Computed values

We ran r²SCAN+U on Sr4MnTi3O12 (space group Im-3m, cubic) and found that its average Bader charge of Sr is 1.63 e, its average Bader charge of Mn is 2.03 e, its average Bader charge of Ti is 2.37 e and its average Bader charge of O is -1.31 e.
We ran DFT-r2SCAN on Cs3RbCd2H8 (space group P-3m1, trigonal) and found that its average Bader charge of Cs is 0.81 e, its average Bader charge of Rb is 0.78 e, its average Bader charge of Cd is 0.53 e and its average Bader charge of H is -0.54 e.